Computed values

compound	space group	system	method	remark	result
F_ad on the Se-terminated surface of free-standing monolayer WSSe (Janus 2H)	-	-	HSE06	a charge is only barely stable	most stable charge with Fermi level in mid gap -1 e; highest stable charge 1 e; lowest stable charge -1 e
beta-Si3N4	-	Mn in an interstitial position (Mn_i), chemical potentials referenced to the elemental phases	r2SCAN with HSE06 band edges	a lower state may be missing; not checked against measurements	most stable charge with Fermi level in mid gap 1 e
rhombohedral YOF	R-3m	As on F's site, with the pure elements as reservoirs	HSE06	not checked against measurements	most stable charge with Fermi level in mid gap 2 e; formation energy with Fermi level at valence band top (charge +4) -2.35 eV
Cl adatom defect in free-standing monolayer WTe2 (2H phase)	-	-	r2SCAN+rVV10	a further charge may be stable	most stable charge with Fermi level in mid gap -1 e